Si(110) surface with each topmost Si atom bonded to one F atom, etch step (*Si)(*SiF)SiF2 + F2(g) → (*Si)SiF3 + *SiF2 (F2 breaking the Si-Si chain bond; once the site has reacted with 1 F2), A$_{cell}$ = 1.25 nm²
functional: transition-state theory on HSE06-D3(BJ)//r2SCAN+rVV10 with a ωB97M-V cluster correction
remark: r2SCAN+rVV10 missed its lab check on barriers; a lower path may exist; for an etchant aimed at that atom, though a free one may go elsewhere
log10 of the rate of crossing the barrier in s⁻¹ (from the gas at 1 Torr, per free site, 25 °C): 0.8
log10 of the rate of crossing the barrier in s⁻¹ (from the gas at 1 Torr, per free site, 250 °C): 1.9
log10 of the rate of crossing the barrier in s⁻¹ (from the gas at 1 Torr, per free site, 600 °C): 2.7
log10 of the rate constant of crossing the barrier in s⁻¹ (from the adsorbed state, 25 °C): 8.6

GaAs(110) surface without adsorbates, reaction As(CH3)3(g) → As(CH3)2* + CH3* (dissociative adsorption; As(CH3)2 goes to the As atom and CH3 to the Ga atom) at two bonded surface atoms (bare Ga and bare As), in-plane supercell area 1.35 nm²
functional: transition-state theory on RPBE//r2SCAN+rVV10
remark: r2SCAN+rVV10 missed its lab check on barriers; a higher saddle may lie on the way; a lower path may exist
log10 of the rate of crossing the barrier in s⁻¹ (from the gas at 1 Torr, per free site, 400 °C): -15.5
log10 of the rate of crossing the barrier in s⁻¹ (from the gas at 1 Torr, per free site, 550 °C): -12.4
log10 of the rate of crossing the barrier in s⁻¹ (from the gas at 1 Torr, per free site, 700 °C): -10.2

Ge(111) surface with each topmost Ge atom bonded to one H atom, etch step Cl2(g) → Cl (on a further Ge) + Cl (on a further Ge), with the surface's Ge-Ge and Ge-Ge parted, and Ge-H formed (the first reaction of Cl2 near the Ge-Ge back bond of (*Ge)GeCl3; once the site has reacted with 2 HCl), A$_{cell}$ = 1.25 nm²
functional: transition-state theory on rev-vdW-DF2//r2SCAN+rVV10
remark: r2SCAN+rVV10 missed its lab check on barriers; another bond may react more easily
log10 of the rate of crossing the barrier in s⁻¹ (from the gas at 1 Torr, per free site, 25 °C): 2.6
log10 of the rate of crossing the barrier in s⁻¹ (from the gas at 1 Torr, per free site, 250 °C): 2.8
log10 of the rate of crossing the barrier in s⁻¹ (from the gas at 1 Torr, per free site, 600 °C): 3.1
log10 of the rate constant of crossing the barrier in s⁻¹ (from the adsorbed state, 25 °C): 7.3
log10 of the rate constant of crossing the barrier in s⁻¹ (from the adsorbed state, 250 °C): 9.6
log10 of the rate constant of crossing the barrier in s⁻¹ (from the adsorbed state, 600 °C): 10.9

β-Si3N4(0001) with 6.0 NH2 and 6.0 NH per nm², reaction N-SiH(NH2)2* + NH3 → N-Si(NH2)3* + H2 (co-reactant's ligand exchange; following N-H* + SiH2Cl2 → N-SiH2Cl* + HCl and then N-SiH2Cl* + NH3 → N-SiH2(NH2)* + HCl and then N-SiH2(NH2)* + NH3 → N-SiH(NH2)2* + H2; the grafted Si is bonded to one NH of the surface), 1.50 nm² cell
functional: transition-state theory on RPBE//r2SCAN+rVV10
remark: r2SCAN+rVV10 missed its lab check on barriers; a higher saddle may lie on the way
log10 of the rate of crossing the barrier in s⁻¹ (from the gas at 1 Torr, per free site, 100 °C): -22.4
log10 of the rate of crossing the barrier in s⁻¹ (from the gas at 1 Torr, per free site, 200 °C): -17.3
log10 of the rate of crossing the barrier in s⁻¹ (from the gas at 1 Torr, per free site, 300 °C): -14.0
log10 of the rate of crossing the barrier in s⁻¹ (from the gas at 1 Torr, per free site, 400 °C): -11.6

hydroxylated bixbyite In2O3(111), with 3.4 bridging OH per nm², reaction OH* + N2H4 → NHNH2* + H2O (surface group's replacement), 1.78 nm² cell
functional: transition-state theory on ωB97M-V//r2SCAN+rVV10
remark: not checked against measurements; the barrier may be largely the molecule's release from another site; the products lie above the transition state
log10 of the rate of crossing the barrier in s⁻¹ (from the gas at 1 Torr, per free site, 400 °C): 4.9
log10 of the rate constant of crossing the barrier in s⁻¹ (from the adsorbed state, 100 °C): 2.1
log10 of the rate constant of crossing the barrier in s⁻¹ (from the adsorbed state, 200 °C): 4.5
log10 of the rate constant of crossing the barrier in s⁻¹ (from the adsorbed state, 300 °C): 6.1
log10 of the rate constant of crossing the barrier in s⁻¹ (from the adsorbed state, 400 °C): 7.2

adsorbate-free anatase TiO$_{2}$(101), etch step CF3I(g) → CF3 (on 1 O and 1 Ti) + I (on 1 Ti) (CF3I breaking its C-I bond), A$_{cell}$ = 1.16 nm²
functional: transition-state theory on HSE06-D3(BJ)//r2SCAN+rVV10
remark: not checked against measurements
log10 of the rate of crossing the barrier in s⁻¹ (from the gas at 1 Torr, per free site, 25 °C): -28.7
log10 of the rate of crossing the barrier in s⁻¹ (from the gas at 1 Torr, per free site, 250 °C): -15.7
log10 of the rate of crossing the barrier in s⁻¹ (from the gas at 1 Torr, per free site, 600 °C): -8.6
log10 of the rate constant of crossing the barrier in s⁻¹ (from the adsorbed state, 25 °C): -26.6
log10 of the rate constant of crossing the barrier in s⁻¹ (from the adsorbed state, 250 °C): -9.5
log10 of the rate constant of crossing the barrier in s⁻¹ (from the adsorbed state, 600 °C): -0.4

H-terminated InN(0001), reaction GeH4(g) + H* → GeH3* + H2(g) (exchange with a surface group; the molecule's H atom bonds to the surface group's H atom, and the rest of the molecule stays on the surface) at a surface In atom, H adatoms at 0.75 per surface atom, 1.30 nm² cell
functional: transition-state theory on RPBE//r2SCAN+rVV10
remark: not checked against measurements
log10 of the rate of crossing the barrier in s⁻¹ (from the gas at 1 Torr, per free site, 400 °C): -3.3
log10 of the rate of crossing the barrier in s⁻¹ (from the gas at 1 Torr, per free site, 550 °C): -2.0
log10 of the rate of crossing the barrier in s⁻¹ (from the gas at 1 Torr, per free site, 700 °C): -1.1

(101) face of α-cristobalite (SiO$_{2}$) bearing 4.9 single silanols (≡Si–OH) per square nanometre, reaction O-Si(SiCl3)Cl2* + H2O → O-SiCl2(OH)* + SiHCl3 (co-reactant's ligand exchange; following O-H* + Si2Cl6 → O-Si(SiCl3)Cl2* + HCl; the grafted Si is bonded to one O of the surface; SiCl3 = trichlorosilyl), A$_{cell}$ = 1.63 nm²
functional: transition-state theory on HSE06-D3(BJ)//r2SCAN+rVV10
remark: r2SCAN+rVV10 missed its lab check on barriers; a higher saddle may lie on the way; other bonds change too
log10 of the rate of crossing the barrier in s⁻¹ (from the gas at 1 Torr, per free site, 100 °C): -13.8
log10 of the rate of crossing the barrier in s⁻¹ (from the gas at 1 Torr, per free site, 200 °C): -10.6
log10 of the rate of crossing the barrier in s⁻¹ (from the gas at 1 Torr, per free site, 300 °C): -8.4
log10 of the rate of crossing the barrier in s⁻¹ (from the gas at 1 Torr, per free site, 400 °C): -6.9
log10 of the rate constant of crossing the barrier in s⁻¹ (from the adsorbed state, 100 °C): -11.5
log10 of the rate constant of crossing the barrier in s⁻¹ (from the adsorbed state, 200 °C): -6.5

CaF2(111), ligand transfer F* + HCl → Cl* + HF, which hands Cl to a top Ca atom (originally bonded to 7 F), 1.52 nm² cell
functional: transition-state theory on rev-vdW-DF2//r2SCAN+rVV10
remark: r2SCAN+rVV10 missed its lab check on barriers; a higher saddle may lie on the way; the products lie above the transition state
log10 of the rate of crossing the barrier in s⁻¹ (from the gas at 1 Torr, per free site, 150 °C): 4.1
log10 of the rate of crossing the barrier in s⁻¹ (from the gas at 1 Torr, per free site, 250 °C): 3.8
log10 of the rate of crossing the barrier in s⁻¹ (from the gas at 1 Torr, per free site, 350 °C): 3.6
log10 of the rate constant of crossing the barrier in s⁻¹ (from the adsorbed state, 150 °C): 10.4
log10 of the rate constant of crossing the barrier in s⁻¹ (from the adsorbed state, 250 °C): 10.8
log10 of the rate constant of crossing the barrier in s⁻¹ (from the adsorbed state, 350 °C): 11.1

clean Ge(001) 2×1, reaction H2O(g) → OH* + H* (dissociative adsorption; OH goes to the Sn atom and H to the Ge atom) at neighbouring atoms of two dimers in one row (bare Ge and bare Sn), in-plane supercell area 2.56 nm²
functional: transition-state theory on RPBE//r2SCAN+rVV10
remark: r2SCAN+rVV10 missed its lab check on barriers
log10 of the rate of crossing the barrier in s⁻¹ (from the gas at 1 Torr, per free site, 300 °C): -3.8
log10 of the rate of crossing the barrier in s⁻¹ (from the gas at 1 Torr, per free site, 400 °C): -2.9
log10 of the rate of crossing the barrier in s⁻¹ (from the gas at 1 Torr, per free site, 500 °C): -2.2

otherwise unpassivated GaN(10$\bar{1}$0) surface, reaction SiH2Cl2(g) + NH2* → NH(SiH2Cl)* + HCl(g) (exchange with a surface group; the two bonds swap partners) at a surface Ga atom, with an H-terminated N neighbour, 1.32 nm² supercell
functional: transition-state theory on rev-vdW-DF2//r2SCAN+rVV10
remark: not checked against measurements; a barrierless path may exist; a lower path may exist; the products lie above the transition state
log10 of the rate of crossing the barrier in s⁻¹ (from the gas at 1 Torr, per free site, 700 °C): 4.4
log10 of the rate of crossing the barrier in s⁻¹ (from the gas at 1 Torr, per free site, 900 °C): 4.0
log10 of the rate of crossing the barrier in s⁻¹ (from the gas at 1 Torr, per free site, 1100 °C): 3.8
log10 of the rate constant of crossing the barrier in s⁻¹ (from an intermediate, 700 °C): 7.0
log10 of the rate constant of crossing the barrier in s⁻¹ (from an intermediate, 900 °C): 8.3
log10 of the rate constant of crossing the barrier in s⁻¹ (from an intermediate, 1100 °C): 9.2

Si$_{0.5}$Ge$_{0.5}$(100) with Si–OH and Ge–H on each Si–Ge dimer, placed on alternate sides of the dimer row, reaction O-H* + WF6 → O-WF5* + HF (first ligand exchange), in-plane supercell area 1.22 nm²
functional: transition-state theory on rev-vdW-DF2//r2SCAN+rVV10
remark: r2SCAN+rVV10 missed its lab check on barriers; one random arrangement of the alloy
log10 of the rate of crossing the barrier in s⁻¹ (from the gas at 1 Torr, per free site, 100 °C): -1.0
log10 of the rate of crossing the barrier in s⁻¹ (from the gas at 1 Torr, per free site, 200 °C): -0.7
log10 of the rate of crossing the barrier in s⁻¹ (from the gas at 1 Torr, per free site, 300 °C): -0.5
log10 of the rate of crossing the barrier in s⁻¹ (from the gas at 1 Torr, per free site, 400 °C): -0.3
log10 of the rate constant of crossing the barrier in s⁻¹ (from the adsorbed state, 100 °C): 7.8
log10 of the rate constant of crossing the barrier in s⁻¹ (from the adsorbed state, 200 °C): 8.9

F-terminated diamond(100)-(2×1) with one F per dimer atom, etch step (*C)2(*CF)CF + F(g) → (*C)2CF2 + *CF• (F• breaking the C-C dimer bond), 1.01 nm² slab cell
functional: transition-state theory on rev-vdW-DF2//r2SCAN+rVV10
remark: r2SCAN+rVV10 missed its lab check on barriers; semilocal DFT tends to lower or remove radicals' barriers
log10 of the rate of crossing the barrier in s⁻¹ (from the gas at 1 Torr, per free site, 25 °C): -30.4
log10 of the rate of crossing the barrier in s⁻¹ (from the gas at 1 Torr, per free site, 250 °C): -15.7
log10 of the rate of crossing the barrier in s⁻¹ (from the gas at 1 Torr, per free site, 600 °C): -7.9
log10 of the rate constant of crossing the barrier in s⁻¹ (from the adsorbed state, 25 °C): -25.3
log10 of the rate constant of crossing the barrier in s⁻¹ (from the adsorbed state, 250 °C): -9.6

(100) surface of LiF, ligand transfer F* + SiCl3(CH3) → Cl* + SiFCl2(CH3), which hands Cl to a top Li atom (originally bonded to 5 F), 1.18 nm² slab cell
functional: transition-state theory on r2SCAN+rVV10
remark: this method missed its lab check on barriers; a lower path may exist; the products lie above the transition state
log10 of the rate of crossing the barrier in s⁻¹ (from the gas at 1 Torr, per free site, 150 °C): -6.4
log10 of the rate of crossing the barrier in s⁻¹ (from the gas at 1 Torr, per free site, 250 °C): -4.9
log10 of the rate of crossing the barrier in s⁻¹ (from the gas at 1 Torr, per free site, 350 °C): -3.9
log10 of the rate constant of crossing the barrier in s⁻¹ (from the adsorbed state, 150 °C): 0.9
log10 of the rate constant of crossing the barrier in s⁻¹ (from the adsorbed state, 250 °C): 3.1
log10 of the rate constant of crossing the barrier in s⁻¹ (from the adsorbed state, 350 °C): 4.5

(10$\bar{1}$0) surface of fluorinated wurtzite-type ZnO, 11.9 F atoms/nm², ligand transfer F* + MoO2Cl2 → Cl* + MoO2FCl, which hands Cl to a top Zn atom (originally bonded to 4 F and 1 O), 1.34 nm² slab cell
functional: transition-state theory on r2SCAN+rVV10
remark: this method missed its lab check on barriers; a lower path may exist; other bonds change too; the surface is metastable, as it has a lower form
log10 of the rate of crossing the barrier in s⁻¹ (from the gas at 1 Torr, per free site, 350 °C): 4.0
log10 of the rate constant of crossing the barrier in s⁻¹ (from the adsorbed state, 150 °C): 8.2
log10 of the rate constant of crossing the barrier in s⁻¹ (from the adsorbed state, 250 °C): 9.1
log10 of the rate constant of crossing the barrier in s⁻¹ (from the adsorbed state, 350 °C): 9.8

InAs(110) surface without adsorbates, reaction SbH3(g) → SbH2* + H* (dissociative adsorption; SbH2 goes to the In atom and H to the As atom) at two bonded surface atoms (bare In and bare As), in-plane supercell area 1.57 nm²
functional: transition-state theory on RPBE//r2SCAN+rVV10
remark: r2SCAN+rVV10 missed its lab check on barriers
log10 of the rate of crossing the barrier in s⁻¹ (from the gas at 1 Torr, per free site, 400 °C): -4.5
log10 of the rate of crossing the barrier in s⁻¹ (from the gas at 1 Torr, per free site, 550 °C): -3.1
log10 of the rate of crossing the barrier in s⁻¹ (from the gas at 1 Torr, per free site, 700 °C): -2.2